compound & space group & functional & remark & result \\
\hline
CsNaCdSe$_{2}$ & I-4m2 & PBEsol & - & hole effective mass m$_{h}$* harmonically averaged over directions 0.456 m0; VRH shear modulus G 11.93 GPa; Young's modulus E in the Hill approximation 30.16 GPa; elastic constant C$_{11}$ 47.43 GPa; elastic constant C$_{12}$ 12.14 GPa \\
Al$_{3}$ScO$_{6}$ & R-3 & r²SCAN & doubtful & hole effective mass m$_{h}$* harmonically averaged over directions 3.732 m0 \\
Rb$_{2}$TaSBr$_{5}$ & I4mm & PBEsol & doubtful & hole effective mass m$_{h}$* harmonically averaged over directions 1.210 m0 \\
NaGaPH & P3m1 & PBEsol & doubtful & hole effective mass m$_{h}$* harmonically averaged over directions 0.264 m0 \\